Calculated properties

1. indium diffusion along the Σ5 (210)[001] symmetric tilt grain boundary in fcc copper: DFT (PBEsol) (remark: the same calculation in r2SCAN missed its lab check; may depend on the cell's width) migration energy of the In–vacancy pair on Cu sites along [001] 1.41 eV, migration energy of the In–vacancy pair on Cu sites along [1$\bar{2}$0] 1.41 eV